Simulation summary

At the DD-RSH-CAM level, Pt on the Zr site in polar orthorhombic ZrO2 (remark: a charge may not be stable) shows a free-to-bound emission linewidth at 300 K (hole capture in charge state -1) of 0.81 eV.

According to LAK on r2SCAN geometries, an In atom (neighbours O at 2.07, 2.22, 2.27, 2.27 and 2.37 Å; H at 1.73 Å; nearest metal Zn at 2.90 Å; 1.73 Å from the defect) at an O vacancy holding one H (charge -1; as H on metal; the missing O was bonded to 3 In and 1 Zn; nearest metals In at 1.7 Å, Zn at 2.0 Å, Zn at 2.2 Å, Zn at 2.7 Å and Zn at 3.0 Å) in a-InZnO (In:Zn = 1:3) (remark: such values missed their lab check, which had only other elements; a learned potential made the glass; it may ionize in a larger cell; metals trap two of the electrons, and in HSE06 such forms are almost never as stable as charge +1) has an indium-115 quadrupolar coupling C_Q of -421 MHz and a quadrupole asymmetry parameter η of 0.07.

At the CCSD(T)//ωB97X-D3(BJ) level, the process TaF3Cl(g) + e⁻ → TaF3(g) + Cl⁺(g) + 2e⁻ (remark: not checked against measurements) shows a thermochemical onset at 0 K of 16.91 eV.

At the r2SCAN+rVV10 level, the band of the bend of SiH bonded to three Ge (2 modes per cell) at the reacting site before the step Si-H* + HfCl4 → Si-HfCl3* + HCl on H/Si0.5Ge0.5(100)-(2×1) with two H per dimer (one on each atom) (1.2 nm² cell) (remark: not checked against measurements; this method's intensities are noisy on Si and Ge, and weak ones by twofold or more; one random arrangement of the alloy) shows an IR intensity per cell with the field normal to the surface of 0.2 km/mol.

At the DD-r2SCAN level, a Ga interstitial in wurtzite GaN (net spin 0 μB at charge +3 and 1 μB at charge +2) shows a mass-weighted displacement ΔQ between charge states +3 and +2 of 2.94 amu^½ Å and a largest atom displacement on changing charge state, +3/+2 of 0.17 Å.

At the HSE06 ΔSCF level, an O atom (bonded to 3 Al at 1.72 to 1.89 Å; 3.7 Å from the defect's centre; 2.9 Å into the amorphous Al2O3 from the interface at the Ga face (0001) of GaN) at an O vacancy (charge 0; 2.7 Å into the amorphous Al2O3 from the interface at the Ga face (0001) of GaN) in a stack of Al2O3 on (0001) GaN (remark: atoms' shifts narrowly missed their lab check; one small model of the interface; the glass has partly ordered) shows a ΔEB(O 1s) relative to the same atom in the defect-free system of -0.05 eV.

According to optB88-vdW//rev-vdW-DF2, MoOBr2* on Mo(321) (remark: the same calculation in rev-vdW-DF2 missed its lab check; a pose with a barely broken bond is lower; some starts fell apart, so it may be short-lived) has a binding energy to the surface (negative if bound) of -6.35 eV and a formation energy ΔEf with respect to solid molybdenum and gaseous HBr, H2O and H2 of -5.73 eV.

According to GGA-PBEsol, an individual F atom on the (0001) surface of Ti (remark: the program warned about an electronic state) has a shortest distance to an Ti atom at the transition state of the lowest-barrier hop of 2.00 Å, a height above the topmost atom of the clean surface at the saddle point of the lowest-barrier hop of 1.40 Å and an abs(ms) of the adatom from Hirshfeld partitioning, saddle point of the lowest-barrier hop of 0.00 μ_B.

At the B2GP-PLYP-D3(BJ)//ωB97X-D3(BJ) level, the gas-phase dissociative electron attachment e⁻ + ZnEt2(SMe2) → ZnEt(SMe2) + C2H5⁻ (remark: not checked against measurements) shows a thermochemical onset at 0 K of 3.16 eV.

According to ωB97M-V//ωB97X-D3(BJ), gaseous GaMe2(NMe2) (name: (dimethylamido)dimethylgallium) (remark: the ion is at best metastable) has a Ga 4p contribution to the orbital occupied by the extra electron at the optimized anion geometry of 46 %, a Ga 4s contribution to the orbital occupied by the extra electron at the optimized anion geometry of 15 %, a H 1s contribution to the orbital occupied by the extra electron at the optimized anion geometry of 7 %, a N 2p contribution to the orbital occupied by the extra electron at the optimized anion geometry of 7 %, a C 2p contribution to the orbital occupied by the extra electron at the optimized anion geometry of 6 % and an excess-electron orbital weight outside the occupied free-atom shells (relaxed anion) of 14 %.

At the GGA-PBEsol level, vacancy-compensated In-doped Pca2₁ Hf0.5Zr0.5O2, In on 12.5% of cation sites and vacancies on 3.12% of O sites (stress-free, one quasi-random Hf14Zr14In4O62 cell, uniform polarization reversal with oxygen crossing the cation planes, through Pbcm) (remark: not checked against measurements) shows an activation barrier for ferroelectric switching of 172.0 meV per formula unit, an E_reversed − E_initial (dopants fixed in place) of 19.4 meV per formula unit and a spontaneous polarization Ps (half the switched charge along c) of 71.0 μC/cm2.

At the r2SCAN-D4//ωB97X-D3(BJ) level, the gas-phase ion-pair formation e⁻ + Ga(EtCp)Me2 → Ga(EtCp)Me⁺ + CH3⁻ + e⁻ (remark: not checked against measurements) shows a thermochemical onset at 0 K of 8.34 eV.

According to ωB97M-V//ωB97X-D3(BJ), gaseous InO(OH) (name: hydroxooxoindium) (remark: not checked against measurements; spin-contaminated) has an anion VDE of 2.74 eV.

According to GGA-PBEsol, diffusion of interstitial Li in zinc-blende GaP (path: the lowest for long-range travel, charge +1) (remark: not checked against measurements) has a migration energy of 0.61 eV, a migration volume (positive if pressure raises the barrier) of 2.1 Å³, a rate of change of the diffusion barrier with equibiaxial tensile strain in the (001) plane of -12 meV/%, a lower limit over orientations of the slope of hopping barrier versus tensile strain, uniaxial loading along [110] of -16 meV/% and a max. dE_m/dε over orientations (uniaxial stress ∥ [110], tensile ε > 0) of 4 meV/%.

According to PBE0-D3(BJ)//ωB97X-D3(BJ), gaseous Mo(CO)4(N2) (name: tetracarbonyl(dinitrogen)molybdenum) has a vertical IE of 8.32 eV.

At the r2SCAN + a Boltzmann size-effect model level, cubic YMgCu4 [F-43m] ((001) top surface, current along [110], single crystal with fully diffuse surfaces) (remark: not checked against measurements; its bulk resistivity comes from a calculation that missed its lab check) shows a film resistivity ρ at t = 5 nm, T = 295 K of 21.0 μΩ·cm, a film resistivity ρ at t = 10 nm, T = 295 K of 17.7 μΩ·cm and a film resistivity ρ at t = 20 nm, T = 295 K of 15.6 μΩ·cm.